First-principles data

According to DD-PBE0 on HSE06 geometries, a defect pair of an Al dopant on a Mg site and a vacant Mg site in MgO (charge 0, spin 1/2, about Cs symmetry, nucleus: Mg with 6 O at 2.04 to 2.14 Å, 2.14 Å from the atom with the most spin, mean of 2 alike) (remark: HSE06, which gave the structure, may spread the hole too far; its structure isn't quite that of the measured centre) has a ²⁵Mg nuclear quadrupole coupling constant of -3.70 MHz and a spin density integrated over the atom's Voronoi cell of -0.005 electrons.